First-principles data

crystal, system, functional, remark, "log10(r_net / s⁻¹) per site at 250 °C, competing reactions neglected", "log10(r_net / s⁻¹) per site at 400 °C, competing reactions neglected", "log10(r_net / s⁻¹) per site at 550 °C, competing reactions neglected"
OH-terminated amorphous SiO₂ (4.1 OH nm⁻²), "reaction MoF6 → MoF5* + F* at a full inhibitor layer of butylphosphonic acid (bound by BuPO3H2 + OH* → PC4H10O3* + H2O; 3.4 per nm²), less one molecule per cell,, lateral cell area 1.45 nm², under 10 Pa of gas", transition-state theory on rev-vdW-DF2//r2SCAN+rVV10, "not checked against measurements; an unconfirmed saddle; one patch of a glass that a learned potential made; the product can fall back, so it assumes a further step that takes 1 s; the slab has a lower form; with estimated vibrations", -15.1, -14.9, -14.7